{"formula": "aluminum nitride", "case": "point defect Se_N, charge 0, spin 1/2, about Cs symmetry, nucleus: N with 4 Al at 1.88 to 1.89 Å, 1.89 Å from the atom with the most spin", "xc": "PBEsol on HSE06 geometries", "isotropic ¹⁴N hfcc [MHz]": 26.7, "dipolar hyperfine coupling T of ¹⁴N (A∥ = A_iso + 2T) [MHz]": 0.98, "¹⁴N nuclear quadrupole coupling constant [MHz]": -0.48, "net spin within the atom's Voronoi cell [electrons]": 0.032}